Calculated properties

We ran HSE on the (11-20) surface of Sr2SbBr in R-3m (9.5 Å film) and found that its mean nearest-neighbour (NN) spacing is 3.140 Å, its film thickness t from the outermost nuclear positions is 7.700 Å and its closest atom–atom distance is 3.111 Å.